Computed values

| formula | method | remark | result |
|---|---|---|---|
| amorphous Si₀.₂₄C₀.₄₆N₀.₁₁H₀.₁₉ (2.777 g/cm3) | r2SCAN+rVV10 | a learned potential made the glass | cv (harmonic, 500 K) 1.16 J g⁻¹ K⁻¹; cv (harmonic, 600 K) 1.28 J g⁻¹ K⁻¹ |
| amorphous Ga₂O₃-SnO₂-ZnO (molar ratio 29:45.2:25.8) | r2SCAN+rVV10 | a learned potential made the glass | cv (harmonic, 500 K) 0.515 J g⁻¹ K⁻¹; cv (harmonic, 600 K) 0.533 J g⁻¹ K⁻¹ |
| amorphous Ta₂O₅-TiO₂-HfO₂ (molar ratio 43.9:40.3:15.8) | r2SCAN+rVV10 | a learned potential made the glass | cv (harmonic, 500 K) 0.402 J g⁻¹ K⁻¹; cv (harmonic, 600 K) 0.417 J g⁻¹ K⁻¹ |
| amorphous Al75Si25 oxide | r2SCAN+rVV10 | a learned potential made the glass | cv (harmonic, 500 K) 1.00 J g⁻¹ K⁻¹; cv (harmonic, 600 K) 1.06 J g⁻¹ K⁻¹ |
| amorphous Zn₀.₅₅In₀.₂₄Ga₀.₂₁O₁.₂₂₅ | r2SCAN+rVV10 | a learned potential made the glass | cv (harmonic, 500 K) 0.516 J g⁻¹ K⁻¹; cv (harmonic, 600 K) 0.531 J g⁻¹ K⁻¹ |
| amorphous Sb17Te51Se32 | r2SCAN+rVV10 | a learned potential made the glass | cv (harmonic, 100 K) 0.184 J g⁻¹ K⁻¹; cv (harmonic, 150 K) 0.204 J g⁻¹ K⁻¹; cv (harmonic, 200 K) 0.212 J g⁻¹ K⁻¹; cv (harmonic, 250 K) 0.216 J g⁻¹ K⁻¹; cv (harmonic, 300 K) 0.219 J g⁻¹ K⁻¹; cv (harmonic, 400 K) 0.221 J g⁻¹ K⁻¹ |
| amorphous Si₀.₄₉C₀.₂₃N₀.₁₉H₀.₀₉ (2.643 g/cm3) | r2SCAN+rVV10 | a learned potential made the glass | cv (harmonic, 100 K) 0.182 J g⁻¹ K⁻¹; cv (harmonic, 150 K) 0.352 J g⁻¹ K⁻¹; cv (harmonic, 200 K) 0.510 J g⁻¹ K⁻¹; cv (harmonic, 250 K) 0.645 J g⁻¹ K⁻¹; cv (harmonic, 300 K) 0.755 J g⁻¹ K⁻¹; cv (harmonic, 400 K) 0.914 J g⁻¹ K⁻¹ |
| amorphous Te₄₅Ge₂₈Se₂₁Sn₆ | r2SCAN+rVV10 | a learned potential made the glass | cv (harmonic, 100 K) 0.189 J g⁻¹ K⁻¹; cv (harmonic, 150 K) 0.215 J g⁻¹ K⁻¹; cv (harmonic, 200 K) 0.227 J g⁻¹ K⁻¹; cv (harmonic, 250 K) 0.234 J g⁻¹ K⁻¹; cv (harmonic, 300 K) 0.237 J g⁻¹ K⁻¹; cv (harmonic, 400 K) 0.241 J g⁻¹ K⁻¹ |
| amorphous Hf75Mg25 oxide | r2SCAN+rVV10 | a learned potential made the glass | cv (harmonic, 100 K) 0.124 J g⁻¹ K⁻¹; cv (harmonic, 150 K) 0.189 J g⁻¹ K⁻¹; cv (harmonic, 200 K) 0.241 J g⁻¹ K⁻¹; cv (harmonic, 250 K) 0.280 J g⁻¹ K⁻¹; cv (harmonic, 300 K) 0.308 J g⁻¹ K⁻¹; cv (harmonic, 400 K) 0.344 J g⁻¹ K⁻¹ |
| amorphous HfO₂-doped Ta₂O₅ (16.5 mol% HfO₂) | r2SCAN+rVV10 | a learned potential made the glass | cv (harmonic, 100 K) 0.126 J g⁻¹ K⁻¹; cv (harmonic, 150 K) 0.184 J g⁻¹ K⁻¹; cv (harmonic, 200 K) 0.229 J g⁻¹ K⁻¹; cv (harmonic, 250 K) 0.263 J g⁻¹ K⁻¹; cv (harmonic, 300 K) 0.289 J g⁻¹ K⁻¹; cv (harmonic, 400 K) 0.324 J g⁻¹ K⁻¹ |
| amorphous Fe₇₈B₁₅Zr₇ | DFT (r2SCAN) | a learned potential made the glass | cv (harmonic, 500 K) 0.458 J g⁻¹ K⁻¹; cv (harmonic, 600 K) 0.464 J g⁻¹ K⁻¹ |
| amorphous Se₅₉Ge₃₆In₅ | r2SCAN+rVV10 | a learned potential made the glass | cv (harmonic, 100 K) 0.220 J g⁻¹ K⁻¹; cv (harmonic, 150 K) 0.263 J g⁻¹ K⁻¹; cv (harmonic, 200 K) 0.284 J g⁻¹ K⁻¹; cv (harmonic, 250 K) 0.295 J g⁻¹ K⁻¹; cv (harmonic, 300 K) 0.302 J g⁻¹ K⁻¹; cv (harmonic, 400 K) 0.308 J g⁻¹ K⁻¹ |
| amorphous Al₂O₃-SiO₂-Li₂O-SrO (molar ratio 39:41.2:8.1:11.8) | r2SCAN+rVV10 | a learned potential made the glass | cv (harmonic, 500 K) 0.953 J g⁻¹ K⁻¹; cv (harmonic, 600 K) 1.01 J g⁻¹ K⁻¹ |
| amorphous W62B38 | DFT (r2SCAN) | a learned potential made the glass | cv (harmonic, 100 K) 0.0972 J g⁻¹ K⁻¹; cv (harmonic, 150 K) 0.126 J g⁻¹ K⁻¹; cv (harmonic, 200 K) 0.146 J g⁻¹ K⁻¹; cv (harmonic, 250 K) 0.161 J g⁻¹ K⁻¹; cv (harmonic, 300 K) 0.172 J g⁻¹ K⁻¹; cv (harmonic, 400 K) 0.186 J g⁻¹ K⁻¹ |
| amorphous B₂₉N₃₀Si₄₁ (2.800 g/cm3) | r2SCAN+rVV10 | a learned potential made the glass | cv (harmonic, 500 K) 1.04 J g⁻¹ K⁻¹; cv (harmonic, 600 K) 1.11 J g⁻¹ K⁻¹ |
| amorphous HfO₂-Al₂O₃-SiO₂ (molar ratio 67.9:21.2:10.9) | r2SCAN+rVV10 | a learned potential made the glass | cv (harmonic, 100 K) 0.132 J g⁻¹ K⁻¹; cv (harmonic, 150 K) 0.206 J g⁻¹ K⁻¹; cv (harmonic, 200 K) 0.267 J g⁻¹ K⁻¹; cv (harmonic, 250 K) 0.315 J g⁻¹ K⁻¹; cv (harmonic, 300 K) 0.352 J g⁻¹ K⁻¹; cv (harmonic, 400 K) 0.402 J g⁻¹ K⁻¹ |
| amorphous Al₂O₃/B₂O₃-doped SiO₂ (5.4 mol% Al₂O₃ and 3.3 mol% B₂O₃) | r2SCAN+rVV10 | a learned potential made the glass | cv (harmonic, 500 K) 0.984 J g⁻¹ K⁻¹; cv (harmonic, 600 K) 1.05 J g⁻¹ K⁻¹ |
| amorphous Nb₂O₅-ZrO₂-TeO₂ (molar ratio 40.8:25.4:33.8) | r2SCAN+rVV10 | a learned potential made the glass | cv (harmonic, 100 K) 0.193 J g⁻¹ K⁻¹; cv (harmonic, 150 K) 0.286 J g⁻¹ K⁻¹; cv (harmonic, 200 K) 0.357 J g⁻¹ K⁻¹; cv (harmonic, 250 K) 0.410 J g⁻¹ K⁻¹; cv (harmonic, 300 K) 0.449 J g⁻¹ K⁻¹; cv (harmonic, 400 K) 0.500 J g⁻¹ K⁻¹ |
| amorphous Zr47Si29Y24 oxide | r2SCAN+rVV10 | a learned potential made the glass | cv (harmonic, 500 K) 0.608 J g⁻¹ K⁻¹; cv (harmonic, 600 K) 0.633 J g⁻¹ K⁻¹ |
| amorphous Zr₇₇P₂₃ | DFT (r2SCAN) | a learned potential made the glass | cv (harmonic, 500 K) 0.314 J g⁻¹ K⁻¹; cv (harmonic, 600 K) 0.317 J g⁻¹ K⁻¹ |
| amorphous Sb34As23Se43 | r2SCAN+rVV10 | a learned potential made the glass | cv (harmonic, 500 K) 0.266 J g⁻¹ K⁻¹; cv (harmonic, 600 K) 0.267 J g⁻¹ K⁻¹ |
| amorphous Al₂O₃-doped La₂O₃ (12 mol% Al₂O₃) | r2SCAN+rVV10 | a learned potential made the glass | cv (harmonic, 500 K) 0.389 J g⁻¹ K⁻¹; cv (harmonic, 600 K) 0.397 J g⁻¹ K⁻¹ |
| amorphous Ta₂O₅-ZrO₂-Al₂O₃ (molar ratio 57.6:30.5:11.9) | r2SCAN+rVV10 | a learned potential made the glass | cv (harmonic, 500 K) 0.397 J g⁻¹ K⁻¹; cv (harmonic, 600 K) 0.413 J g⁻¹ K⁻¹ |
| amorphous Zr72Si28 oxide | r2SCAN+rVV10 | a learned potential made the glass | cv (harmonic, 100 K) 0.189 J g⁻¹ K⁻¹; cv (harmonic, 150 K) 0.299 J g⁻¹ K⁻¹; cv (harmonic, 200 K) 0.386 J g⁻¹ K⁻¹; cv (harmonic, 250 K) 0.453 J g⁻¹ K⁻¹; cv (harmonic, 300 K) 0.503 J g⁻¹ K⁻¹; cv (harmonic, 400 K) 0.571 J g⁻¹ K⁻¹ |